Calculated properties

Task: estimate the rev-vdW-DF2 on r2SCAN+rVV10 geometries result for single Sn atom on a freestanding 1L graphene sheet with no defects (remark: the same calculation in r2SCAN+rVV10 missed its lab check).
Answer: binding strength at the deepest site, measured from the isolated atom (positive if bound) 0.47 eV and energy at the top of the pass-through barrier, relative to the atom far from the sheet 10.05 eV